{"formula": "tetragonal Ti5NbPt2(001) slab", "sg": "P-4m2, tetragonal", "case": "terminated by Ti2Pt over Ti", "xc": "r²SCAN", "work function [eV]": 4.22}
{"formula": "hexagonal ZrIrSn(11-21) slab", "sg": "P-62m, hexagonal", "case": "terminated by Ir over Sn", "xc": "r²SCAN", "work function [eV]": 4.49}
{"formula": "tetragonal CuHg2BSe4(110) slab", "sg": "I-4, tetragonal", "case": "terminated by Se over CuHg", "xc": "r²SCAN", "work function [eV]": 5.22}
{"formula": "rhombohedral NiFe(PO4)2(01-12) slab", "sg": "R3, rhombohedral", "case": "terminated by 2 Ni over O", "xc": "r²SCAN", "work function [eV]": 7.14}
{"formula": "Sr3Mg4In4", "sg": "Immm", "case": "(001) surface, ending in 2 Mg over In", "xc": "r²SCAN", "work function [eV]": 3.60}
{"formula": "hexagonal La2Fe2I(10-14) slab", "sg": "P63/mmc, hexagonal", "case": "terminated by 2 La over Fe2I", "xc": "r2SCAN+rVV10", "work function [eV]": 2.96}
{"formula": "orthorhombic Sc6GeS4(001) slab", "sg": "Cmcm, orthorhombic", "case": "terminated by half a plane of S over Sc and S", "xc": "r²SCAN", "work function [eV]": 3.39}
{"formula": "tetragonal SmPd2Ge2(101) slab", "sg": "I4/mmm, tetragonal", "case": "terminated by half a plane of Sm over Pd", "xc": "r²SCAN", "work function [eV]": 3.50}
{"formula": "tetragonal Sr2NiPt3Al4(101) slab", "sg": "P-4m2, tetragonal", "case": "terminated by half a plane of Sr over NiAl", "xc": "r²SCAN", "work function [eV]": 2.52}
{"formula": "YPdGa2", "sg": "Cmcm", "case": "(010) surface, ending in Y over 2 Ga", "xc": "r²SCAN", "work function [eV]": 3.38}
{"formula": "VCr2C2", "sg": "Cmcm", "case": "(001) surface, ending in VC over Cr", "xc": "r²SCAN", "work function [eV]": 3.50}
{"formula": "orthorhombic ScPtGa2(021) slab", "sg": "Cmcm, orthorhombic", "case": "terminated by Sc over 2 Ga", "xc": "r²SCAN", "work function [eV]": 3.92}